Simulation summary

Yb-Fe-Al compound Yb₂FeAl₃ [R3̄m, #166] / DFT (r2SCAN) / resistivity–mean free path product along the worst axis 18.5 ×10⁻¹⁶ Ω m² / degree of transport spin polarisation 60 %
La-Ru-Ir-Ga compound LaRuIr₂Ga₄ [R3̄m, #166] / DFT (r2SCAN) / resistivity–mean free path product along the worst axis 41.8 ×10⁻¹⁶ Ω m²